Computed values

PBEsol+DMFT predicts that HfNb2TiO8 (P2/m) has a calculated energy band gap of 0.00 eV.
MS1 predicts that hexagonal AuPt2CoGe2 (P-6m2) has a calculated energy band gap of 0.00 eV.
DFT (PBEsol) gives orthorhombic Al8P5As3 (Amm2) (lattice fixed to that of Al8P5Sb3) a calculated energy band gap of 1.45 eV.
HSE06 hybrid DFT gives orthorhombic Sc2Cu2Al2InSn (Cmmm) (ε_biax = +0.75% in the (100) plane) a calculated energy band gap of 0.00 eV.
TPSS predicts that trigonal Ga2NSb (P3m1) (P = 10 GPa) has a calculated energy band gap of 0.00 eV.
DD-RSH-CAM predicts that triclinic C6H8F4Hg2N2 (P-1) has a calculated energy band gap of 5.72 eV.
r2SCANh predicts that triclinic ZnGa3AsTe4 (P1) (lattice fixed to that of ZnIn3AsTe4) has a calculated energy band gap of 1.26 eV.
optB88-vdW gives CdGaBiTe (R3m) a calculated energy band gap of 0.00 eV.
SCAN predicts that MgGa2SSe3 (P1) (+2% uniaxial strain along [001], other dimensions held) has a calculated energy band gap of 2.46 eV.
TASK gives rhombohedral Sc2In2AlN5 (R3m) a calculated energy band gap of 1.84 eV.
HSE06 hybrid DFT gives rhombohedral NiCr2SnO6 (R3) a calculated energy band gap of 4.21 eV.
mBEEF gives orthorhombic Sc5Ga3N8 (Cmmm) a calculated energy band gap of 1.34 eV.
HSE06 hybrid DFT predicts that tetragonal Li2TiF6 (P42/mnm) (ε_biax = +1.6% in the (100) plane) has a calculated energy band gap of 6.69 eV.
PBE0 gives monoclinic CdMnSe2 (Cm) (ε_biax = -0.8% in the (001) plane) a calculated energy band gap of 2.83 eV.
r2SCAN meta-GGA gives trigonal Ga3AlN4 (P3m1) a calculated energy band gap of 2.72 eV. When Al0.25Ga0.75N (alloy, amorphous) is measured, the optical gap is 4.1 eV (film, from transmission cutoff near 300 nm, UV-visible transmission).
HSE06 hybrid DFT gives orthorhombic Sr2Ta2O7 (Cmc21) (ε_biax = +3% in the (001) plane) a calculated energy band gap of 4.23 eV. When unstrained Sr2Ta2O7 (Cmcm) is measured, the band gap is 4.6 eV (powder).